First-principles data

## gas-phase reaction Ge(NMe2)2(OH)2 → Ge(NMe2)(OH)2 + NMe2
CCSD(T)//PBE0-D3(BJ) results
remark: not checked against measurements
bond dissociation energy at 298 K (as an enthalpy): 320.4 kJ mol⁻¹

## the gas-phase reaction La(nacnac)3 → La(nacnac)2 + nacnac, nacnac: N,N'-dimethyl-2,4-pentanediiminato
PBE0-D3(BJ) results
remark: not checked against measurements; the functionals disagree widely
bond dissociation energy at 298 K (as an enthalpy): 413.6 kJ mol⁻¹
ΔS$_{rxn}$ at 298 K and 1 bar: 220 J/(mol K)

## gas-phase reaction Bi(iPr)3 → Bi(iPr)2 + iPr
ωB97M-V//PBE0-D3(BJ) results
remark: not checked against measurements
bond dissociation energy at 298 K (as an enthalpy): 183.9 kJ mol⁻¹
ΔG (298 K, 1 bar): 124 kJ mol⁻¹
ΔG (500 K, 1 bar): 83 kJ mol⁻¹
ΔG (700 K, 1 bar): 42 kJ mol⁻¹

## gas-phase reaction GeEt → Ge + Et
PBE0-D3(BJ) results
bond dissociation energy at 298 K (as an enthalpy): 225.3 kJ mol⁻¹
ΔS$_{rxn}$ at 298 K and 1 bar: 118 J/(mol K)

## gas-phase reaction InH(NMe2)2 → In(NMe2)2 + H
r2SCAN-D4//PBE0-D3(BJ) results
remark: not checked against measurements
bond dissociation energy at 298 K (as an enthalpy): 262.9 kJ mol⁻¹

## gas-phase reaction Zr(iBu)Cl3 → ZrCl3 + iBu
PBE0-D3(BJ) results
remark: not checked against measurements
bond dissociation energy at 298 K (as an enthalpy): 277.2 kJ mol⁻¹
ΔS$_{rxn}$ at 298 K and 1 bar: 190 J/(mol K)

## gas-phase reaction ZrCp2H2 → ZrCp2H + H
CCSD(T)//PBE0-D3(BJ) results
remark: not checked against measurements
bond dissociation energy at 298 K (as an enthalpy): 291.4 kJ mol⁻¹

## gas-phase reaction TiEtCl3 → TiEtCl2 + Cl
ωB97M(2)//PBE0-D3(BJ) results
bond dissociation energy at 298 K (as an enthalpy): 416.3 kJ mol⁻¹

## gas-phase reaction Zr(OH)4 → Zr(OH)3 + OH
CCSD(T)//PBE0-D3(BJ) results
remark: not checked against measurements
bond dissociation energy at 298 K (as an enthalpy): 517.1 kJ mol⁻¹

## gas-phase reaction Ti(NH2)3(NMe2) → Ti(NH2)2(NMe2) + NH2
ωB97M(2)//PBE0-D3(BJ) results
remark: not checked against measurements
bond dissociation energy at 298 K (as an enthalpy): 367.4 kJ mol⁻¹

## the gas-phase reaction V(SiH3)Cl3 → VCl3 + SiH3
r2SCAN-D4//PBE0-D3(BJ) results
remark: not checked against measurements
bond dissociation energy at 298 K (as an enthalpy): 149.0 kJ mol⁻¹

## gas-phase reaction GeH3Me → GeH2Me + H
ωB97M-V//PBE0-D3(BJ) results
bond dissociation energy at 298 K (as an enthalpy): 352.2 kJ mol⁻¹
ΔG (298 K, 1 bar): 314 kJ mol⁻¹
ΔG (500 K, 1 bar): 288 kJ mol⁻¹
ΔG (700 K, 1 bar): 261 kJ mol⁻¹

## the gas-phase reaction ZnHCl → ZnH + Cl
ωB97M(2)//PBE0-D3(BJ) results
bond dissociation energy at 298 K (as an enthalpy): 454.2 kJ mol⁻¹

## gas-phase reaction Zr(iPr)4 → Zr(iPr)3 + iPr
ωB97M(2)//PBE0-D3(BJ) results
remark: not checked against measurements
bond dissociation energy at 298 K (as an enthalpy): 273.6 kJ mol⁻¹

## gas-phase reaction ZrCl3(NEtMe) → ZrCl3 + NEtMe
PBE0-D3(BJ) results
remark: not checked against measurements
bond dissociation energy at 298 K (as an enthalpy): 367.1 kJ mol⁻¹
ΔS$_{rxn}$ at 298 K and 1 bar: 181 J/(mol K)

## the gas-phase reaction AsMe2(OEt) → AsMe2 + OEt
ωB97M-V//PBE0-D3(BJ) results
remark: not checked against measurements
bond dissociation energy at 298 K (as an enthalpy): 293.9 kJ mol⁻¹
ΔG (298 K, 1 bar): 238 kJ mol⁻¹
ΔG (500 K, 1 bar): 199 kJ mol⁻¹
ΔG (700 K, 1 bar): 160 kJ mol⁻¹

## gas-phase reaction GeMe3(OtBu) → GeMe3 + OtBu
r2SCAN-D4//PBE0-D3(BJ) results
remark: not checked against measurements
bond dissociation energy at 298 K (as an enthalpy): 365.6 kJ mol⁻¹

## gas-phase reaction SiCl(OiPr)3 → Si(OiPr)3 + Cl
r2SCAN-D4//PBE0-D3(BJ) results
bond dissociation energy at 298 K (as an enthalpy): 494.6 kJ mol⁻¹

## the gas-phase reaction GaI3 → GaI2 + I
ωB97M(2)//PBE0-D3(BJ) results
remark: not checked against measurements
bond dissociation energy at 298 K (as an enthalpy): 272.7 kJ mol⁻¹

## gas-phase reaction B(NMe2)(OiPr)2 → B(OiPr)2 + NMe2
ωB97M(2)//PBE0-D3(BJ) results
remark: not checked against measurements
bond dissociation energy at 298 K (as an enthalpy): 478.1 kJ mol⁻¹

## gas-phase reaction Fe(CO)4(NH3) → Fe(CO)4 + NH3
CCSD(T)//PBE0-D3(BJ) results
remark: a ground state's spin is unsure; the program warned about an electronic state; a large T1 diagnostic
bond dissociation energy at 298 K (as an enthalpy): 130.2 kJ mol⁻¹

## the gas-phase reaction InCl(OH)2 → InCl(OH) + OH
r2SCAN-D4//PBE0-D3(BJ) results
remark: not checked against measurements
bond dissociation energy at 298 K (as an enthalpy): 328.4 kJ mol⁻¹

## gas-phase reaction GeCl3(iPr-amd) → GeCl3 + iPr-amd, iPr-amd: N,N'-diisopropylacetamidinato
PBE0-D3(BJ) results
remark: not checked against measurements
bond dissociation energy at 298 K (as an enthalpy): 310.2 kJ mol⁻¹
ΔS$_{rxn}$ at 298 K and 1 bar: 215 J/(mol K)

## gas-phase reaction ZrCl3(OEt) → ZrCl3 + OEt
PBE0-D3(BJ) results
remark: not checked against measurements
bond dissociation energy at 298 K (as an enthalpy): 468.9 kJ mol⁻¹
ΔS$_{rxn}$ at 298 K and 1 bar: 175 J/(mol K)

## gas-phase reaction InCpMe2 → InMe2 + Cp
ωB97M(2)//PBE0-D3(BJ) results
remark: not checked against measurements
bond dissociation energy at 298 K (as an enthalpy): 264.4 kJ mol⁻¹

## gas-phase reaction TaF5(OMe2) → TaF5 + Me2O
ωB97M-V//PBE0-D3(BJ) results
remark: not checked against measurements
bond dissociation energy at 298 K (as an enthalpy): 109.1 kJ mol⁻¹
ΔG (298 K, 1 bar): 64 kJ mol⁻¹
ΔG (500 K, 1 bar): 33 kJ mol⁻¹
ΔG (700 K, 1 bar): 2 kJ mol⁻¹

## the gas-phase reaction TiEtCl3 → TiCl3 + Et
PBE0-D3(BJ) results
bond dissociation energy at 298 K (as an enthalpy): 198.8 kJ mol⁻¹
ΔS$_{rxn}$ at 298 K and 1 bar: 177 J/(mol K)

## gas-phase reaction SnH2Et2 → SnHEt2 + H
r2SCAN-D4//PBE0-D3(BJ) results
bond dissociation energy at 298 K (as an enthalpy): 304.9 kJ mol⁻¹

## the gas-phase reaction Ge(allyl)Cl3 → GeCl3 + allyl
ωB97M-V//PBE0-D3(BJ) results
remark: not checked against measurements
bond dissociation energy at 298 K (as an enthalpy): 258.5 kJ mol⁻¹
ΔG (298 K, 1 bar): 208 kJ mol⁻¹
ΔG (500 K, 1 bar): 172 kJ mol⁻¹
ΔG (700 K, 1 bar): 136 kJ mol⁻¹

## the gas-phase reaction IrF2 → IrF + F
PBE0-D3(BJ) results
remark: not checked against measurements; spin-orbit coupling is treated only roughly
bond dissociation energy at 298 K (as an enthalpy): 486.2 kJ mol⁻¹
ΔS$_{rxn}$ at 298 K and 1 bar: 130 J/(mol K)

## gas-phase reaction InMe2Br → InMe2 + Br
CCSD(T)//PBE0-D3(BJ) results
remark: not checked against measurements
bond dissociation energy at 298 K (as an enthalpy): 369.5 kJ mol⁻¹

## the gas-phase reaction BCl(OH)2 → B(OH)2 + Cl
CCSD(T)//PBE0-D3(BJ) results
remark: not checked against measurements
bond dissociation energy at 298 K (as an enthalpy): 503.5 kJ mol⁻¹